Within LAK, CdHg2Zn2S5 (I-4m2) (on the lattice of CdHg2Zn2Se5) is found to have a calculated band gap of 0.89 eV.